amorphous-phase InGaZnO₄, Zn atom (bonded to 4 O; 3.27 Å from the defect) at an O vacancy (charge 0; the missing O was bonded to 1 Ga and 2 Zn; nearest metals Zn at 1.6 Å, Ga at 1.7 Å, Zn at 1.8 Å, Zn at 2.7 Å and Zn at 3.3 Å) by LAK on r2SCAN geometries (remark: such values missed their lab check; a learned potential made the glass) → quadrupole coupling C_Q of ⁶⁷Zn -13.7 MHz